DFT results

We ran r2SCAN+D3(BJ)-ATM on the (001) face of monoclinic Nb10 Ti1 (space group C2/m) (6.2 Å thick film) and found that its γ_surf is 2.8 J m-2.
When the (100) face of monoclinic Al1 Au8 Pd2 (space group C2/m) (6.9 Å thick film) is calculated with EAM (force field), the γ_surf is 1.4 J m-2.
We ran HSE06 on the (101) face of tetragonal Cs1 H1 S1 (space group I4/m) (18.0 Å thick film) and found that its γ_surf is 0.2 J m-2.
We ran r2SCAN+SOC on the (11-20) face of hexagonal C2 Ge1 In1 Ti4 (space group P-6m2) (4.6 Å thick film) (remark: doubtful: it includes the strain energy of another functional's geometry) and found that its γ_surf is 2.3 J m-2.